Compound  Symmetry  Case  Theory  Remark  Result
BaCu8P4  I4/m  element: P  r2SCAN  -  average P 2p3/2 screening shift -0.02 eV
Zr5In3Si  P6_3/mcm  -  r²SCAN+rVV10  -  incompressibility 108 GPa
Ti5Sb3N  P6_3/mcm  -  r2SCAN  the magnetic order is undecided  magnetic moment 0.06 μB/atom
Al2Te3  Cc  -  r2SCAN  -  incompressibility 27 GPa